{"compound": "bare Ir(111)", "system": "I atom (bonded to Ti, and to Ir of the surface) of intact adsorbed TiI4, coverage 0.98 per nm²", "method": "RPBE ΔSCF on r2SCAN+rVV10 geometries", "remark": "not checked against measurements; partly dissociated, with a bond stretched by over 18%; at best metastable, as a reacted form is lower", "core-level I 3d5/2 binding-energy shift (relative to I bonded to Ti in gaseous titanium tetraiodide, after adding the adsorbate-free surface's work function) [eV]": -1.21}